Calculations on a Si vacancy close to the interface of a Si0.5Ge0.5 epilayer pseudomorphically strained to Si(001) (7.5 Å into the Si from interface 1, at a site bonded to 4 Si) with HSE (remark: one site in one model) yield a total spin magnetisation in charge state -2 of 0.00 Bohr magnetons and a shortest Si-Si distance across the vacancy in charge state -2 of 2.62 angstrom.